Computed values

Ge5S2Se3 (I4/mmm) | vdW-DF2 | electron band mass 0.20 m_e
PtMgBaO3 (C2/m) | DFT (r2SCAN) (remark: doubtful) | electron band mass 0.47 m_e
NiYScSiO6 (R3) | hybrid DFT (HSE06) | density ρ 5.238 g/cc | nearest-neighbor distance averaged over all atoms 1.880 angstrom | lattice parameter along the a axis 5.250 angstrom | cell parameter along the c axis 12.61 angstrom | average distance d_avg from Y to the 3 nearest atoms 2.168 angstrom | average distance d_avg from Sc to the 3 nearest atoms 2.109 angstrom
SnTaMoSe6 (P3m1) | r2SCAN+rVV10 | V/N 22.9 A^3/atom
Ni2Ru2GeSi (P4mm) | rev-vdW-DF2 | net spin moment 0.24 μB/atom
BiSnIn2Ag (P3m1) | rVV10 | E_form 0.06 eV/atom
Ca2SrTe3 (P-3m1) | DFT (PBEsol) | elastic-constant Debye temperature T_D 235.2 K
SrB2HfO6 (R-3c) | DFT (r2SCAN) | E_form -3.20 eV/atom
SnHfTe4 (I-4) | PET-OMAD-S (machine-learned potential) | Voigt–Reuss–Hill shear modulus 7.06 GPa | Young's modulus (Voigt–Reuss–Hill average) 17.53 GPa | elastic constant C11 15.37 GPa | elastic constant C12 5.42 GPa | elastic constant C13 12.46 GPa | elastic constant C33 22.70 GPa
ZnCu2Ba2O2Se2 (I4/mmm) | DFT (r2SCAN) | E_form -1.58 eV/atom
RbK3Cl4F4 (Amm2) | PET-MAD-S 1.6 (machine-learned potential) | K_0 24 GPa
Ga5PAs2Sb2 (Imm2) | DFT (PBEsol) | calculated band-gap energy 0.15 eV
Pt3Se8 (R-3) | vdW-DF2 | V/N 24.1 A^3/atom
Rh3Pt (Pmm2) | HSE12s | density of states within about 0.2 eV of the Fermi energy 1.217 states/eV per atom | mean Fermi velocity ⟨v_F⟩ 4.176 10⁵ m/s
SnZnY2N4 (Pm) | DFT (PBEsol) | E_form -0.75 eV/atom
RuKF6 (R-3) | AM05 (remark: doubtful: it relaxed to a cell whose proportions differ from the given one's by over 8%; without LO-TO splitting) | highest phonon wavenumber at q = 0 (without LO–TO splitting) 647 cm⁻¹